DFT results

B3LYP-D4/C-PCM predicts that the In2O3 model cluster In(OH)2(H2O)-OIn(OH)2(H2O) at the first transition state of its indium–oxygen bond cleavage by HCl in aqueous medium (3 further explicit waters, etchant at 1 mol/L, its parts already together, a path on which the metal first binds the new group; at this point: In-Cl forms) has an angle between the forming bond and the bond to the leaving group of 74 degrees.